With rev-vdW-DF2, we obtain for atomic H coadsorbed with 1.8 preadsorbed CH2CHCHCH2 per nm² on Mo(110) (1.12 nm² of surface per periodic cell) (remark: this method missed its lab check on clean surfaces) a formation energy (against H2(g)) of -0.82 eV and a change in adsorption energy from the clean surface (positive if weaker) of -0.12 eV.
With r2SCAN, we obtain for a Ga atom (bonded to 4 O; 3.86 Å from the defect) at interstitial H (charge -1; as H on metal; nearest metals Zn at 1.7 Å, In at 2.1 Å, Zn at 2.3 Å, Ga at 2.6 Å and In at 3.2 Å) in amorphous oxide with a metal composition of In:Ga:Zn = 1:1:2 (remark: such values missed their lab check; a learned potential made the glass; usually not the lowest form at this charge) a quadrupole coupling C_Q of ⁷¹Ga of -15.2 MHz and a field-gradient asymmetry η of 0.05.
With optB88-vdW//rev-vdW-DF2, we obtain for WOF3 on the (110) surface of tungsten (remark: the same calculation in rev-vdW-DF2 missed its lab check) an adsorption energy (negative if bound) of -4.59 eV and a formation energy (against W(s), HF(g), H2O(g) and H2(g)) of -4.91 eV.
With r2SCAN+rVV10, we obtain for an MFM capacitor at V = 0 (film: Pca21 ZrO2 (111), both electrodes: MoN (0001) with Mo termination) (6 cation planes thick, NiAs-type MoN strained to fit the film, abrupt single-domain model, polarization counted from cubic fluorite, at the interface that the polarization points toward) (remark: not checked against measurements; the film became distorted at an interface) a distance from the film's outermost cations to the electrode's first plane of 2.70 Å, a buckling of the electrode's first plane of 0.22 Å, a Bader charge of the nearer half of the electrode of 1.24 e/nm², a mean Bader charge of the film's outermost O of -1.31 e and a greatest height of the film's O beyond its outermost cations of 1.12 Å.
With r2SCAN, we obtain for an O atom (bonded to 1 In, 1 Ga and 2 Zn; 3.29 Å from the defect) at an O vacancy holding one H (charge -1; as H on metal; the missing O was bonded to 2 In and 2 Zn; nearest metals In at 1.3 Å, In at 1.7 Å, In at 2.8 Å, Zn at 3.8 Å and Ga at 3.8 Å) in amorphous oxide with a metal composition of In:Ga:Zn = 3:1:2 (remark: not checked against measurements; a learned potential made the glass; metals trap two of the electrons, and in HSE06 such forms are almost never as stable as charge +1; without the cell's charged background, about 0.2 eV higher per unit of positive charge; with the core hole its sign may differ) an initial-state O 1s binding-energy shift (relative to its element's mean in the defect-free film) of 0.21 eV and an initial-state O 1s binding-energy shift (relative to the same atom without the defect) of 0.10 eV.
With r2SCAN+rVV10, we obtain for a bilayer of α-In2Se3 (fourfold side down) on α-In2Se3 (fourfold side up) midway between AcBbA BcCaB and AcBbA CaAbC stacking (under +4% biaxial strain, stacking listed bottom to top, anions in uppercase) (remark: not checked against measurements) an energy relative to AcBbA BcCaB stacking of 27.34 meV per unit cell and an interlayer spacing between the facing atomic planes of 3.204 Å.
With scalar-relativistic r2SCAN, we obtain for a two-atom system of uncharged S and Lu in free space (lowest electronic state obtained, classical binary collision, repulsive part of the potential only, sulfur on lutetium at rest, incident energy in the lab frame) (remark: not checked against measurements) a nuclear stopping cross section (at 118 eV) of 123 eV Å², a nuclear stopping cross section (at 355 eV) of 229 eV Å², a nuclear stopping cross section (at 1183 eV) of 401 eV Å² and a nuclear stopping cross section (at 3550 eV) of 620 eV Å².
Calculations on Al(N(CH3)2)Cp adsorbed on Al-terminated θ-CuAl2(001) with RPBE//rev-vdW-DF2 (remark: the same calculation in rev-vdW-DF2 missed its lab check) yield a formation energy (against Al(s), CH4(g), NH3(g) and H2(g)) of 8.01 eV.
With PBEsol, we obtain for a surface Si vacancy on Si-terminated ZrSi2(110) (C49 structure) (terminating atoms displaced, lowest energy found at the periodicity of the truncated bulk) (remark: not checked against measurements; this form of the face wouldn't be stable in equilibrium) an effective formation energy (against the bulk, stoichiometric crystal at 300 °C) of -0.17 eV.
With RPBE//rev-vdW-DF2, we obtain for the reaction CH2OH* → HCHO* + H* on Co(0001) an activation barrier from the adsorbed reactant of 0.72 eV.
With r2SCAN with HSE06 band edges, we obtain for H in an interstitial position (H_{i}) in orthorhombic N5Ta3 (Cmcm, orthorhombic) (remark: a lower state may be missing) a highest stable charge of 1 e and a lowest stable charge of 0.00 e.
Calculations on layered hexagonal GaN, held flat, with Zr substituted on 6.25% of cation sites and 2.08% of cation sites left vacant for charge compensation (relaxed lattice parameters and positions (zero stress), one Ga44Zr3N48 SQS, no configurational averaging) with HSE06 on r2SCAN+rVV10 geometries (remark: this method missed its lab check) yield a computed band gap (counting any defect levels) of 2.6 eV.
With PBE0-D3(BJ)/SMD//B3LYP-D4, we obtain for the oxidative attack of HO2⁻ on the Si–Si bond of the SiF3–Si(SiH3)3 cluster model of Si in water (with 3 extra water molecules treated explicitly, 1 mol L⁻¹ etchant, oxidation via a multistep mechanism) (remark: this method missed its lab check) a Gibbs energy barrier at 25 °C (largest rise from the reactants or any minimum reached first) of 25.9 kJ/mol and a log10 of the Eyring rate per bond in s⁻¹ (25 °C, 1 mol/L of etchant) of 8.3.
With harmonic transition-state theory on optB88-vdW//rev-vdW-DF2, we obtain for I transfer from adsorbed SiCl2I to the Mo/Si-terminated tetragonal MoSi2(110) surface to give SiCl2* and I* (remark: the same calculation in rev-vdW-DF2 missed its lab check on barriers) a log10 of the forward rate constant in s⁻¹ (200 °C) of 12.5, a log10 of the forward rate constant in s⁻¹ (300 °C) of 12.5, a log10 of the forward rate constant in s⁻¹ (400 °C) of 12.5 and a log10 of the backward rate constant in s⁻¹ (300 °C, per site at unit coverages) of 12.8.
Calculations on CH3CH(CH)NCHCH(ads) → CH3C(CH)NCHCH(ads) + H(ads) on NiSi(010) (Ni/Si termination, b < a < c) with RPBE//rev-vdW-DF2 (remark: not checked against measurements) yield a reaction energy (each species adsorbed separately) of -0.30 eV.
With optB88-vdW//r2SCAN+rVV10, we obtain for the reaction [C4H9O3P]H* + MoO2Cl2 → [C4H9O3P]MoOCl2(OH)* at a full inhibitor layer of butylphosphonic acid (bound by BuPO3H2 + OH* → PC4H10O3* + H2O; 5.4 per nm²) on non-crystalline Al2O3 with 7.2 surface OH groups per square nanometer (cell footprint 1.11 nm²) (remark: not checked against measurements; an unconfirmed saddle; one patch of a glass that a learned potential made; the reference layer relaxed to a lower form; the slab has a lower form) a transition-state energy (relative to the separated reactants) of 0.72 eV and an activation barrier (from the adsorbed state) of 1.28 eV.
With ωB97M-V/C-PCM//B3LYP-D4, we obtain for HCl + Si(OH)3(OAl(OH)2(H2O)) → Si(OH)4 + AlCl(OH)2(H2O) (in water) (solutes in molecular (undissociated) form, 1 M in pure water, implicit solvation only) (remark: checked against only a few measurements) a Gibbs energy of reaction at 25 °C of -11.7 kJ/mol.
With transition-state theory on ωB97M-V//r2SCAN+rVV10, we obtain for bis(ethylcyclopentadienyl)ruthenium adsorbed on OH-terminated 4H-SiC(0001) (one OH per surface Si atom) (cell footprint 0.98 nm²) (remark: not checked against measurements; on the hexagonally stacked one of this polytype's two terraces) a Arrhenius activation energy of molecular desorption (250 °C) of 0.78 eV, a log10 of the rate constant of molecular desorption in s⁻¹ (150 °C) of 8.2, a log10 of the rate constant of molecular desorption in s⁻¹ (250 °C) of 10.0, a log10 of the rate constant of molecular desorption in s⁻¹ (350 °C) of 11.2 and a log10 of the rate constant of molecular desorption in s⁻¹ (450 °C) of 12.0.
With B2GP-PLYP-D3(BJ)//ωB97X-D3(BJ), we obtain for CF2BrCFBr⁺ formation from gas-phase CF2BrCF2Br (e⁻ + CF2BrCF2Br → CF2BrCFBr⁺ + F + 2e⁻) (parent molecule: 1,2-dibromotetrafluoroethane) (remark: this method's mean absolute error is over its lab check's limit) a thermochemical threshold energy at 0 K of 13.23 eV.
Calculations on the SbOBr2 + Br⁺ + 2e⁻ channel in the electron ionization of gas-phase SbOBr3 with B2GP-PLYP-D3(BJ)//ωB97X-D3(BJ) (remark: not checked against measurements) yield a thermochemical threshold energy at 0 K of 14.00 eV.
Calculations on H in an interstitial position (H_{i}) in zincblende GaP (F-43m, cubic) (energetically preferred configuration in each charge state) with HSE06 (remark: not checked against measurements) yield a change in formation energy at a hydrostatic volume change of -1.5% (charge +1, Fermi level at the valence band top) of 98 meV, a change in formation energy at a hydrostatic volume change of +1.5% (charge +1, Fermi level at the valence band top) of -95 meV, a change in formation energy at +2% biaxial strain in the (001) plane in the most favourable orientation (charge +1, Fermi level at the valence band top) of -22 meV, a change in formation energy at -1% strain under uniaxial stress along [110] in the most favourable orientation (charge +1, Fermi level at the valence band top) of 80 meV and a change in formation energy at +1% strain under uniaxial stress along [110] in the most favourable orientation (charge +1, Fermi level at the valence band top) of -22 meV.
With PBEsol on rescaled r2SCAN geometries, we obtain for the O-O pair (interstitial O) in cubic AlRu (Pm-3m, cubic) (CsCl type structure, 108-site supercell, 2.38 Å apart, sharing 1 host neighbour, each O beside 2 Al and 2 Ru) (remark: not checked against measurements; the interaction reaches far, so further shells and periodic images may matter) a binding energy (positive if they attract) of -0.281 eV.
Calculations on a molecule of O2 occupying an interstice of a low-density amorphous InGaZnO4 network (mass density 5.24 g/cm³) (site: beside a void, form at q = 0: triplet O2, metal bonds: none on either O) with DD-PBE0 (remark: a learned potential made the glass; not checked against measurements, and a related check on crystals missed; one site in one model; includes a lasting rearrangement of the glass) yield an effective correlation energy U of 0.33 eV.
Calculations on a single Ir adatom on the Cu(110) surface with RPBE (remark: the same calculation in r2SCAN+rVV10 missed its lab check on barriers; the adatom is metastable, as it's lower once it enters or rearranges the surface) yield a hopping diffusion barrier in the easiest direction of 0.483 eV, a hopping diffusion barrier in the second easiest direction of 2.204 eV and a barrier for exchange with a surface atom of 0.242 eV.